Formula	Space group	Method	Remark	Mixing enthalpy with respect to Pm-3m Ti₃InN and Pm-3m Ti₃GaN [meV/atom]
GaInN₂Ti₆	#225	HISS	doubtful: the cell and its end members may not have kept one structure	9.007